DFT results

Ni2PtCo3 in P2/m, No. 10, ε_[010] = +0.75%, uniaxial
functional: PET-OMat-S (machine-learned potential)
volume: 12 Å³/atom